DFT results

We ran transition-state theory on optB88-vdW//r2SCAN+rVV10 on the reaction C5H4N* + H2 → pyridine + H* at a full inhibitor layer of pyridine (bound by pyridine → C5H4N* + H*; 3.8 per nm²) on bare C54-phase TiSi2(001) (1.57 nm² surface unit cell, gas-phase pressure of 10 Pa) (remark: r2SCAN+rVV10 missed its lab check on layers' densities and losses; a higher saddle may lie on the way; may be too slow, as its settled product isn't used; other bonds change too; the loss may only thin the layer; the slab has a lower form) and found that its common logarithm of the net per-site reaction rate in s⁻¹ at 150 °C, competition from other reactions ignored is -15.8, its common logarithm of the net per-site reaction rate in s⁻¹ at 250 °C, competition from other reactions ignored is -11.4, its common logarithm of the net per-site reaction rate in s⁻¹ at 350 °C, competition from other reactions ignored is -8.5 and its common logarithm of the net per-site reaction rate in s⁻¹ at 450 °C, competition from other reactions ignored is -6.7.
We ran transition-state theory on ωB97M-V//r2SCAN+rVV10 on the reaction Co(C5H5)* + H2 → CoH* + CpH on amorphous SiO2 with adsorbed O-Co(C5H5)* (OH density 4.1 per nm²) from the reaction of cobaltocene (CoCp2) with O-H* that releases cyclopentadiene (1.45 nm² surface unit cell, gas-phase pressure of 10 Pa) (remark: not checked against measurements; a spin crossing wasn't calculated; one patch of a glass that a learned potential made; the precursor's own reaction is doubtful; the slab has a lower form) and found that its Arrhenius parameter E_a for the rate constant from the adsorbed state at 250 °C is 1.00 eV, its log10 k_fwd (k_fwd in s⁻¹, adsorbed reactant) at 250 °C is 2.5, its lg(k_rev/s⁻¹), T = 250 °C is 10.2 and its log10(forward TOF / s⁻¹) at 250 °C, without the back reaction is -8.5.
When tris(tert-butoxy)(hydroxy)silane adsorbed on a full inhibitor layer of (dimethylamino)trimethylsilane (bound by SiMe3(NMe2) → SiC5H14N* + ½ H2; 2.0 per nm²), less one molecule per cell, on bare Mo(110) (1.54 nm² cell) is calculated with transition-state theory on optB88-vdW//r2SCAN+rVV10 (remark: not checked against measurements; with estimated vibrations), the k_B T² d ln k_des/dT for molecular desorption at 250 °C is 1.53 eV, the decadic logarithm of the molecular desorption rate constant in s⁻¹ at 150 °C is 2.4, the decadic logarithm of the molecular desorption rate constant in s⁻¹ at 250 °C is 5.9 and the decadic logarithm of the molecular desorption rate constant in s⁻¹ at 350 °C is 8.2.
We ran transition-state theory on optB88-vdW//r2SCAN+rVV10 on the reaction [C4H9S]* + HfCl4 → Cl* + [C4H9S]HfCl3* at a full inhibitor layer of butanethiol (bound by BuSH + OH* → C4H9S* + H2O; 3.8 per nm²) on hydroxylated monoclinic HfO2(-111) surface with 2.3 terminal and 2.3 bridging OH groups per nm² (1.31 nm² surface unit cell, gas-phase pressure of 10 Pa) (remark: not checked against measurements; from a constrained structure, not a true saddle; the top may be a constrained point on the way into the layer; the top of the way in, as none of the reaction's own was located; with estimated vibrations) and found that its Arrhenius parameter E_a for the rate constant from the adsorbed state at 250 °C is 0.72 eV, its log10 k_fwd (k_fwd in s⁻¹, adsorbed reactant) at 250 °C is 7.1 and its log10(forward TOF / s⁻¹) at 250 °C, without the back reaction is 2.4.
We ran transition-state theory on optB88-vdW//r2SCAN+rVV10 on RuO4 adsorbed on amorphous InGaZnO4 surface with an OH density of 6.9 nm⁻² (1.16 nm² surface unit cell, gas-phase pressure of 10 Pa) (remark: not checked against measurements; one patch of a glass that a learned potential made; the slab has a lower form) and found that its log₁₀ of the equilibrium fractional surface coverage of the undissociated molecule at 250 °C, reactions excluded is -5.7.
We ran transition-state theory on HSE06-D3(BJ)//r2SCAN+rVV10 on tetraisopropoxohafnium adsorbed on Si(100)-2×1:H, with a single H on every dimer atom (2.36 nm² surface unit cell, gas-phase pressure of 10 Pa) (remark: not checked against measurements) and found that its log₁₀ of the equilibrium fractional surface coverage of the undissociated molecule at 250 °C, reactions excluded is -7.2.
We ran r2SCAN+rVV10 on the reaction [C2H6N]* + RuCpEt(CO)2 → [C2H6N]Ru(C5H5)Et(CO)* + CO (RuCpEt(CO)2 = dicarbonyl(cyclopentadienyl)(ethyl)ruthenium) at a full inhibitor layer of bis(dimethylamino)dimethylsilane (bound by SiMe2(NMe2)2 → SiC4H12N* + C2H6N*; 1.1 per nm²), less one molecule per cell, on clean TiN (100) facet (1.78 nm² surface unit cell) (remark: an unconfirmed saddle) and found that its q_Bader of the reacting N atom at the transition state is -1.08 e, its q_Bader of the reacting Ru atom at the transition state is 0.83 e and its q_Bader of the reacting C atom at the transition state is 0.85 e.
We ran r2SCAN+rVV10 on the reaction [C4H9S]* + AlH3(NMe3) → H* + [C4H9S]AlH2(NMe3) (AlH3(NMe3) = trihydrido(trimethylamine)aluminium) at a full inhibitor layer of butanethiol (bound by BuSH → C4H9S* + ½ H2; 6.1 per nm²), less one molecule per cell, on bare Cu(111) (1.48 nm² cell) (remark: not checked against measurements) and found that its energy of the adsorbed products relative to the separated reactants is -1.24 eV and its ΔE, separated reactants → separated products is 0.64 eV.
When the reaction [C6H6N]* + ZrCl4 → Cl* + [C6H6N]ZrCl3* at a full inhibitor layer of aniline (bound by aniline → C6H6N* + ½ H2; 2.7 per nm²) on bare W(110) (1.48 nm² cell, gas at 10 Pa) is calculated with transition-state theory on rev-vdW-DF2//r2SCAN+rVV10 (remark: not checked against measurements; from a constrained structure, not a true saddle; with estimated vibrations), the log10 k_fwd (k_fwd in s⁻¹, adsorbed reactant) at 250 °C is 12.7.
When dicarbonyl(cyclopentadienyl)(ethyl)ruthenium adsorbed on Co(0001) (clean surface) (0.84 nm² surface unit cell, gas-phase pressure of 10 Pa) is calculated with transition-state theory on r2SCAN+rVV10, the log₁₀ of the equilibrium fractional surface coverage of the undissociated molecule at 250 °C, reactions excluded is 0.0.
We ran r2SCAN+rVV10 on bis(ethylcyclopentadienyl)ruthenium adsorbed on a full inhibitor layer of (diethylamino)trimethylsilane (bound by SiMe3(NEt2) → SiC7H18N* + ½ H2; 1.9 per nm²) on Ru(0001) (clean surface) (1.57 nm² surface unit cell) and found that its closest H···H contact between the adsorbed molecule and the inhibitor layer is 2.10 angstrom, its precursor Ru height above the top non-hydrogen atom of the undisturbed layer is 3.0 angstrom and its adsorbate net charge from Bader analysis is 0.00 e.
When tricarbonyl(trimethylenemethane)ruthenium adsorbed on a full inhibitor layer of ethanol (bound by EtOH + OH* → C2H5O* + H2O; 3.4 per nm²), less one molecule per cell, on amorphous MoO3 with 4.1 × 10¹⁴ OH/cm² (model of Mo native oxide) (1.46 nm² surface unit cell) is calculated with optB88-vdW//r2SCAN+rVV10 (remark: not checked against measurements; one patch of a glass that a learned potential made), the non-dissociative adsorption energy (negative if bound) is -0.91 eV.
When the reaction F* + Hf(MeCp)2Me(OMe) → OMe* + Hf(MeCp)2MeF (Hf(MeCp)2Me(OMe) = methoxo(methyl)bis(methylcyclopentadienyl)hafnium) on amorphous Al2O3 surface with 7.2 F atoms per nm² (2.22 nm² surface unit cell) is calculated with r2SCAN+rVV10 (remark: one patch of a glass that a learned potential made; the slab has a lower form), the d_TS(Hf–F) of the bond formed in the reaction is 2.06 angstrom, the d_TS(O–Al) of the bond formed in the reaction is 1.74 angstrom, the d_TS(Hf–O) of the bond cleaved in the reaction is 3.07 angstrom, the d_TS(F–Al) of the bond cleaved in the reaction is 1.87 angstrom, the lower bound on the imaginary frequency of the transition state is 33 1/cm and the ZPE(TS) − ZPE(separated reactants) is 0.10 eV.
We ran transition-state theory on rev-vdW-DF2//r2SCAN+rVV10 on the reaction EtOH → OEt* + H* (by O-H scission, with the H going to the surface's N; EtOH = ethanol) on bare cubic TaN(100), distorted (1.54 nm² cell, gas at 10 Pa) (remark: this method missed its lab check on sticking probabilities; a structure isn't fully relaxed; its electronic state is in doubt; the ideal slab's distortion is peculiar to this cell) and found that its Arrhenius parameter E_a for the rate constant from the adsorbed state at 250 °C is 0.16 eV, its log10 k_fwd (k_fwd in s⁻¹, adsorbed reactant) at 250 °C is 11.2, its lg(k_rev/s⁻¹), T = 250 °C is 6.1 and its log10(forward TOF / s⁻¹) at 250 °C, without the back reaction is 4.5.
We ran transition-state theory on rev-vdW-DF2//r2SCAN+rVV10 on the reaction O-H* + MoCl5 → O-MoCl4* + HCl on hydroxylated rutile SnO2(110), with 4.7 terminal OH and 4.7 bridging OH per nm² (1.29 nm² cell, gas at 10 Pa) (remark: not checked against measurements; other bonds change too; sensitive to the slab's thickness) and found that its Arrhenius activation energy for desorption of the gaseous product at 250 °C is 0.21 eV and its log10[k_des(product) (s⁻¹)] at 250 °C is 12.5.
We ran rev-vdW-DF2//r2SCAN+rVV10 on the reaction [C4H9S]* + MoCl5 → Cl* + [C4H9S]MoCl4 at a full inhibitor layer of butanethiol (bound by BuSH + OH* → C4H9S* + H2O; 3.8 per nm²), less one molecule per cell, on amorphous RuO2 film on Ru(0001) bearing 3.8 OH/nm² (model of the native oxide on Ru) (1.57 nm² surface unit cell) (remark: not checked against measurements; its electronic state is in doubt; one patch of a glass that a learned potential made; the reference layer relaxed to a lower form) and found that its ΔE, separated reactants → separated products is 0.30 eV.